Computed values

1. S$_{7}$SeVW$_{3}$ (Pm), v$_\text{S}^{0}$ (site 2 of 7), 24-atom cell, chemical potentials of the pure elements: r²SCAN (remark: doubtful: it includes the strain energy of another functional's geometry) formation energy 3.24 eV
2. AgCl$_{6}$CoRb$_{2}$(10-10) slab (P-3m1), thickness t = 17.8 Å: GGA-PBEsol surface energy 0.11 J/m2